[DFT-r2SCAN] amorphous Si59B21Al20 oxynitride with 33% N (remark: a learned potential made the glass): static dielectric constant = 5.53
[r2SCAN with HSE06's shift] glassy 73.9Ta₂O₅·13.9BaO·12.2HfO₂ (remark: a learned potential made the glass): calculated Tauc gap = 4.76 eV, refractive index at 633 nm = 2.057
[DFT-r2SCAN] amorphous Al80Ba10Ti10 oxide (remark: a learned potential made the glass): static dielectric constant = 10.7
[r2SCAN with HSE06's shift] glassy Ge₃₄S₆₆ (remark: a learned potential made the glass; this method failed a lab check: Tauc gap, between like materials): calculated Tauc gap = 2.42 eV
[DFT-r2SCAN] glassy 45La₂O₃·21.7Al₂O₃·33.3SiO₂ (remark: a learned potential made the glass): calculated gap with tail states = 4.29 eV
[DFT-r2SCAN] a-Ti₄₅Ta₂₃B₃₂ (remark: a learned potential made the glass): density = 8.061 g/cm³, mean coordination = 11.7, mean bond length = 2.671 Å, formation energy = -0.265 eV/atom
[a learned potential] glassy Ge₁₈As₂₇Te₈.₂Se₄₆.₈: density = 4.331 g/cm³, number density = 32.30 atoms/nm³, mean coordination = 2.653
[r2SCAN+rVV10] glassy 43HfO₂·37TiO₂·20ZrO₂ (remark: a learned potential made the glass): density = 6.802 g/cm³, Young's modulus = 150 GPa, mean coordination of the cations = 6.30, mean bond length = 2.062 Å, formation energy = -3.56 eV/atom
[r2SCAN with HSE06's shift] glassy 45.5SnO₂·34.7ZnO·15Al₂O₃·4.8Ga₂O₃ (remark: a learned potential made the glass): calculated Tauc gap = 2.73 eV, refractive index at 633 nm = 1.948
[r2SCAN with HSE06's shift] amorphous As38Ge25Te37 (remark: a learned potential made the glass): refractive index at 1550 nm = 4.270
[DFT-r2SCAN] glassy 41.8Al₂O₃·58.2HfO₂ (remark: a learned potential made the glass): static dielectric constant = 12.9
[r2SCAN with HSE06's shift] amorphous As39Ge9Se52 (remark: a learned potential made the glass; this method failed a lab check: Tauc gap, between like materials): calculated Tauc gap = 1.51 eV
[r2SCAN+rVV10] glassy 88Ta₂O₅·12Sc₂O₃ (remark: a learned potential made the glass): density = 7.289 g/cm³, Young's modulus = 91.8 GPa, mean coordination of the cations = 5.73, mean bond length = 1.984 Å, formation energy = -3.10 eV/atom
[r2SCAN with HSE06's shift] glassy 29.2In₂O₃·38ZnO·16.8Al₂O₃·16.1SnO₂ (remark: a learned potential made the glass): refractive index at 633 nm = 1.993
[DFT-r2SCAN] glassy 57.5In₂O₃·33.3WO₃·9.2Ga₂O₃ (remark: a learned potential made the glass): static dielectric constant = 16.3
[r2SCAN+rVV10] glassy 96.4ZrO₂·3.6Y₂O₃ (remark: a learned potential made the glass): density = 5.547 g/cm³, Young's modulus = 146 GPa, mean coordination of the cations = 6.63, mean bond length = 2.151 Å, formation energy = -3.68 eV/atom